Fe$_{2}$AlSi (Fm$\bar{3}$m); AM05; density of states N(E) averaged over approximately E$_{F}$ ± 0.4 eV: 0.819 states/eV per atom
Pd4Te (P-421c); DFT (r2SCAN); density of states N(E) averaged over approximately E$_{F}$ ± 0.4 eV: 0.444 states/eV per atom; highest zone-center phonon frequency of the computed cell: 213.7 cm^-1
SrMg$_{2}$Ag$_{3}$ (P6/mmm); DFT (r2SCAN); density of states N(E) averaged over approximately E$_{F}$ ± 0.4 eV: 0.432 states/eV per atom
Sr3CaAg8 (Cm); DFT (LDA); density of states N(E) averaged over approximately E$_{F}$ ± 0.4 eV: 0.374 states/eV per atom; enthalpy of mixing ΔH$_{mix}$ from the Imma end members CaAg$_{2}$ and SrAg$_{2}$: 4.858 meV per atom
PdGaO$_{2}$ (R$\bar{3}$m); DFT (r2SCAN); density of states N(E) averaged over approximately E$_{F}$ ± 0.4 eV: 0.141 states/eV per atom
Ti6Nb3NiPd2 (Cmmm); WC; density of states N(E) averaged over approximately E$_{F}$ ± 0.4 eV: 1.060 states/eV per atom
Ti$_{2}$Pt (C2/m); SOGGA; density of states N(E) averaged over approximately E$_{F}$ ± 0.4 eV: 0.719 states/eV per atom
Hf$_{3}$ZrH$_{8}$ (I4/mmm); DFT (r2SCAN); density of states N(E) averaged over approximately E$_{F}$ ± 0.4 eV: 0.190 states/eV per atom; highest zone-center phonon frequency of the computed cell: 1407 cm^-1; enthalpy of mixing ΔH$_{mix}$ from the I4/mmm end members ZrH$_{2}$ and HfH$_{2}$: -1.235 meV per atom
TaVB4 (P6/mmm), 2 + 2 superlattice; BEEF-vdW; density of states N(E) averaged over approximately E$_{F}$ ± 0.4 eV: 0.395 states/eV per atom
Ta3NbGa4 (Cm); r2SCAN+SOC; density of states N(E) averaged over approximately E$_{F}$ ± 0.4 eV: 0.241 states/eV per atom; enthalpy of mixing ΔH$_{mix}$ from the Cmcm end members NbGa and TaGa: 0.337 meV per atom
BaSrFe$_{2}$O$_{6}$ (Fm$\bar{3}$m); hybrid DFT (HSE06); density of states N(E) averaged over approximately E$_{F}$ ± 0.4 eV: 0.086 states/eV per atom; spin polarisation in the vicinity of the Fermi level: 96.35 %; Hill-averaged shear modulus G$_{H}$: 101.4 GPa; Young's modulus E in the Hill approximation: 251.3 GPa; highest zone-center phonon frequency of the computed cell: 483.7 cm^-1; maximum site-projected spin moment: 3.682 Bohr magnetons
SrAgI$_{6}$ (P$\bar{1}$); DFT (PBEsol); density of states N(E) averaged over approximately E$_{F}$ ± 0.4 eV: 0.373 states/eV per atom; Hill-averaged shear modulus G$_{H}$: 3.77 GPa; Young's modulus E in the Hill approximation: 9.95 GPa; highest zone-center phonon frequency of the computed cell: 162.2 cm^-1; Hill-averaged Poisson ratio: 0.319; v$_{L}$ (polycrystal): 1.745 km/s
La$_{3}$Tl$_{2}$Al (C2/m); HSE03; density of states N(E) averaged over approximately E$_{F}$ ± 0.4 eV: 0.575 states/eV per atom
TaNb$_{2}$N$_{3}$ (P6$_{3}$/mmc); vdW-DF3-opt2; density of states N(E) averaged over approximately E$_{F}$ ± 0.4 eV: 0.215 states/eV per atom
Ca$_{8}$Cd$_{3}$Ag (P422), at the lattice parameters of Ca$_{8}$Zn$_{3}$Ag; hybrid DFT (HSE06); density of states N(E) averaged over approximately E$_{F}$ ± 0.4 eV: 0.639 states/eV per atom
LaCo$_{2}$Si$_{2}$ (Fmmm); DFT (PBEsol) (remark: doubtful: it relaxed to a cell whose proportions differ from the given one's by over 8%); density of states N(E) averaged over approximately E$_{F}$ ± 0.4 eV: 0.775 states/eV per atom; highest zone-center phonon frequency of the computed cell: 388.0 cm^-1